First-principles data

At the r²SCAN+rVV10 level, the reaction Si-O + H2 → Si-H + H-O of one molecule with one Si-O bond in fluorinated silicate glass (SiOF) containing 7 at.% F (Si₃₆F₈O₆₈ cell) (mean from a sample of 3 typical bonds) (remark: this method missed its lab check on reaction energies; the glass is a bond-switching model) shows a reaction energy (from the free gas and the empty glass, negative if favourable) of 1.21 eV.
At the r²SCAN+rVV10//rev-vdW-DF2 level, the dissociation of adsorbed HI into adsorbed H and I on Mo(110) (remark: not checked against measurements) shows a reaction energy (each species adsorbed separately) of -2.66 eV.
At the PBE0-D3(BJ) on r²SCAN+rVV10 geometries level, the reaction Si-N + NH3 → Si-NH2 + H-N of one molecule with one Si-N bond in amorphous Hf2Si2O5N2 (at one 1.72 Å bond picked as typical, with the attacked Si bonded to 2 O and 2 N, and the leaving N to 3 Si at angles of 109° and 128° to the bond) (remark: the same calculation in r2SCAN+rVV10 missed its lab check on reaction energies; a learned potential made the glass; other bonds change too; the search is unsure in glasses with a metal; the attacked bond doesn't fully break) shows a reaction energy (from the free gas and the empty glass, negative if favourable) of 1.30 eV.
At the r²SCAN+rVV10//rev-vdW-DF2 level, CH₃C(C)CCH₃* + O* -> CH₃C(C)CCH₂* + OH* on Ru (0001) (remark: not checked against measurements) shows a reaction energy (each species adsorbed separately) of 0.46 eV.
According to rev-vdW-DF2 on r²SCAN+rVV10 geometries, the reaction Si-O + HF → Si-F + H-O of one molecule with one Si-O bond in carbon-doped oxide (SiCOH) with two CH3 for every three Si (amorphous Si₂₇C₁₈O₄₅H₅₄ model) (scission of a representative 1.63 Å bond, with 3 O and 1 C around the attacked silicon and 2 Si subtending 148° at the leaving oxygen) (remark: the same calculation in r2SCAN+rVV10 missed its lab check on reaction energies; the glass is a bond-switching model) has a reaction energy (from the free gas and the empty glass, negative if favourable) of -0.27 eV.
According to RPBE//rev-vdW-DF2, the decomposition of chemisorbed or physisorbed CH₃NH to surface-bound CH₃N and H on Co/Si-terminated CoSi(100) (remark: not checked against measurements) has a reaction energy (each species adsorbed separately) of 0.62 eV.
At the r²SCAN+rVV10 level, the reaction O-H* + MoCp2H2 → O-MoH(C5H5)2* + H2 (MoCp2H2 = bis(cyclopentadienyl)dihydridomolybdenum) on amorphous MoO₃ with an OH density of 4.1 nm⁻², as a model of native Mo oxide (1.46 nm² periodic slab model) (remark: not checked against measurements; one patch of a glass that a learned potential made) shows a reaction energy (from the separated reactants to the separated products) of -1.48 eV.
At the RPBE//rev-vdW-DF2 level, the surface reaction Ni(CH₃CH(CH₃)NC(CH₂)NCH(CH₃)CH₃)_ads → Ni_ads + CH₃CH(CH₃)NC(CH₂)NCH(CH₃)CH₃_ads on Ni/Si-terminated NiSi(111) (remark: this method puts whole depositions too far uphill) shows a reaction energy (each species adsorbed separately) of 0.10 eV.
At the RPBE//rev-vdW-DF2 level, the reaction Ir(acac)(CO)2* + H* → Ir(CO)2* + Hacac* on Ir(211) (Hacac: acetylacetone (enol), acac: acetylacetonate) (remark: this method puts whole depositions too far uphill) shows a reaction energy (each species adsorbed separately) of -0.34 eV.
At the rev-vdW-DF2//r²SCAN+rVV10 level, the ligand transfer F* + AlCl(CH3)2 → Cl* + AlF(CH3)2, which hands Cl to a top Al atom (originally bonded to 3 O and 3 F; already with 1 Cl in place of as many F) on fluorinated α-Al2O3(0001), with 15.3 F per nm² (1.37 nm² cell) (remark: not checked against measurements; a surface atom is also pulled from its site) shows a reaction energy (from the separated reactants to the adsorbed products, before desorption) of 0.41 eV.
At the rev-vdW-DF2 level, CHCHCCCHCH* → CHCHCCCH* + CH* on Si-terminated IrSi(011) (b < a < c) (remark: not checked against measurements) shows a reaction energy (each species adsorbed separately) of 1.21 eV.
According to ωB97M-V//r²SCAN+rVV10, the reaction [C2H3O2]* + Mo(NtBu)2(NMe2)2 → NMe2* + [C2H3O2]Mo(NtBu)2(NMe2) (Mo(NtBu)2(NMe2)2 = bis(tert-butylimido)bis(dimethylamido)molybdenum) at a full inhibitor layer of acetic acid (bound by AcOH + OH* → C2H3O2* + H2O; 3.4 per nm²) on amorphous SiO₂ with 4.1 OH per 100 Å² of surface (1.45 nm² periodic slab model) (remark: not checked against measurements; one patch of a glass that a learned potential made; the slab has a lower form) has a reaction energy (from the separated reactants to the adsorbed products) of -0.96 eV and a reaction energy (from the separated reactants to the separated products) of 0.14 eV.